Simulation summary

L12 Ni3Ti in Pm-3m was studied in EAM (force field), where its arithmetic mean of the Voigt and Reuss shear moduli equals 60.05 GPa, its VRH-averaged elastic modulus E equals 157.8 GPa, its elastic stiffness c11 equals 183.9 GPa, its elastic stiffness c12 equals 119.5 GPa, its elastic stiffness c44 equals 91.02 GPa and its polycrystalline Poisson's ratio ν (Hill average) equals 0.314.
Within PBE, B2FeNi3 in Fmm2 is found to have a total magnetic moment per atom of 0.35 Bohr magnetons per atom.
Within PBE+U, Cs2AgCr3F12 in R-3m is found to have an atomic volume of 17.2 A^3/atom.
Al3As2InP2 in R3m (at 4 GPa) was studied in PBEsol, where its m_h* (harmonic average over directions) equals 0.293 mₑ.
Within SevenNet-l3i5 (machine-learned potential), NbTi in Cmmm is found to have a formation enthalpy of 0.01 eV atom⁻¹.
MoNiSi4 in R-3m was studied in PBEsol (remark: doubtful), where its density of electronic states g(E) within roughly 0.2 eV on either side of the Fermi level equals 0.254 states/eV per atom.
Pt3S2Se4 in C2/m (-0.8% uniaxial strain along [010]) was studied in rev-vdW-DF2, where its distance from S to its farthest first-shell neighbor equals 2.421 Å and its mean lateral strain ε_lat equals 0.406 %.
Within PBE, Pd2Rh in C2/m is found to have a density of electronic states g(E) within roughly 0.2 eV on either side of the Fermi level of 2.052 states/eV per atom.
Within r2SCAN, wakefieldite (CeO4V) is found to have a maximum local spin moment of 0.799 Bohr magnetons.
AgCoCu3 in I4mm (-0.8% biaxial strain in the (001) plane) was studied in PET-OMat-S (machine-learned potential), where its atomic volume equals 12.8 A^3/atom.
Hf4PtZn in C2/m was studied in SevenNet-0 (machine-learned potential), where its lowest zone-centre optic mode frequency (negative when imaginary) equals 42.21 1/cm.
Within PET-OMAD-S (machine-learned potential), Ga8Hf in I4/mmm is found to have an atomic volume of 17.1 A^3/atom.
Within PBE0@PBE, O6Pb2Zr in C222 (at 1.5 GPa) is found to have a theoretical minimum direct energy gap of 4.094 eV.
C2Si2SnV in P3m1 was studied in PBE, where its total magnetic moment per atom equals 0.24 Bohr magnetons per atom.
Within RPBE, NbMoN2 in P-6m2 is found to have a density of electronic states g(E) within roughly 0.2 eV on either side of the Fermi level of 0.501 states/eV per atom and an avg. Fermi velocity v_F of 3.620 10⁵ m/s.
HfS8Sn3 in R-3m (+1.5% biaxial strain in the (0001) plane, other dimensions held) was studied in PBEsol, where its m_h* (harmonic average over directions) equals 1.067 mₑ, its ΔE vs. the undeformed cell equals 2.720 meV atom⁻¹ and its avg. in-plane stress (+ = tension) equals 1.427 GPa.
Experimentally, unstrained C (diamond, Fd-3m) has a band gap of 5.4 eV (298 K). diamond (C) (+2% biaxial strain in the (110) plane) was studied in r2SCAN, where its theoretical band gap equals 4.12 eV.
Cl3CsCu2 in Cmcm (+4.5% biaxial strain in the (001) plane, other dimensions held) was studied in r2SCAN, where its ΔE vs. the undeformed cell equals 6.785 meV atom⁻¹ and its avg. in-plane stress (+ = tension) equals 0.989 GPa.
BaO6Sb2 in P-31m was studied in LAK, where its theoretical band gap equals 3.80 eV.
SbSeTh in P4/nmm (on the lattice of ThSbTe) was studied in r2SCAN+SOC, where its density of electronic states g(E) within roughly 0.2 eV on either side of the Fermi level equals 0.485 states/eV per atom.
An isolated sheet of OTl2 was studied in HSE06@PBE, where its electron affinity equals 3.84 eV.
Within PBE, BCo2Fe4Mo6 in Fd-3m is found to have a formation enthalpy of -0.04 eV atom⁻¹.
Measurements on GeO2 (phase not stated) find a formation enthalpy of -580 kJ/mol (298 K). Within MACE-MPA-0 (machine-learned potential), alpha-cristobalite GeO2 is found to have a formation enthalpy of -1.79 eV atom⁻¹.
Si5Sn in I-4m2 (-1.2% uniaxial strain along [100]) was studied in MACE-MPA-0 (machine-learned potential), where its ΔE vs. the undeformed cell equals 1.042 meV atom⁻¹ and its stress along the uniaxial loading direction (positive for tension) equals -1.224 GPa.